crystal; space group; case; method; remark; isotropic ⁵³Cr hyperfine coupling constant [MHz]; anisotropic hyperfine constant b of ⁵³Cr (A∥ = a + 2b) [MHz]
beta-Si3N4; P63/m; Cr on Si's site, charge -2, spin 2, about Cs symmetry, nucleus: Cr with 4 N at 1.94 to 2.00 Å, part of the defect and with the most spin; PBEsol on HSE06 geometries; "transition-metal guests' couplings missed their lab check; the orbital term is left out, and may be large"; 19.4; 4.51